| crystal | space group | system | method | result |
|---|---|---|---|---|
| SrS3 | Aea2 | - | the Bethe-Salpeter equation (on r²SCAN's bands) | binding energy of the lowest singlet exciton by the Bethe-Salpeter equation 0.352 eV; separation of the lowest singlet from the first that isn't dark 0.000 meV; height of the lowest singlet exciton above the lowest triplet 379.8 meV |
| ZrSrO3 | #62 | gap: G0W0 | the Bethe-Salpeter equation (on r²SCAN's bands) | binding energy of the lowest singlet exciton by the Bethe-Salpeter equation 0.618 eV; height of the first bright exciton above the lowest singlet 209 meV; separation of the lowest singlet from the first that isn't dark 209 meV; total oscillator strength of the first bright exciton 0.43 per nm³; best-polarised oscillator strength of the first bright exciton 1.3 per nm³; height of the lowest singlet exciton above the lowest triplet 20.0 meV |